First-principles data

Q: What does DFT (PBEsol) give for Y2VPt3 (space group R-3m)?
A: The elastic constant C13 is 108.0 GPa, the elastic constant C33 is 282.7 GPa, the elastic constant C44 is 50.27 GPa, the largest spin moment on one atom is 0.531 μB, the Poisson's ratio (Hill average) is 0.308 and the longitudinal speed of sound in a polycrystal is 4.557 km/s.